First-principles data

- (001)-oriented polar orthorhombic Hf0.5Zr0.5O2 (space group Pca2_1) between short-circuited (110)-oriented tungsten electrodes, 8 cation layers thick, ordered alloy under +2% biaxial strain, bcc W strained to match the film, abrupt interfaces, single domain, polarization relative to cubic fluorite: RPBE on r2SCAN+rVV10 geometries (remark: not checked against measurements) out-of-plane electric field in the film (negative if it opposes the polarization) 1.9 MV/cm